crystal  space group  case  method  result
Pd2Au3Sn2 intermetallic  C2/m  (1 0 0) face, 13.8 Å film  HSE06 hybrid DFT  calculated energy band gap 0.00 eV
LaHfNbN3 (lanthanum hafnium niobium nitride)  P2_1/m  neutral La vacancy defect (VLa), 24-atom cell  HISS  mean density of states in a window of roughly ±0.4 eV centred on EF 0.268 states/eV per atom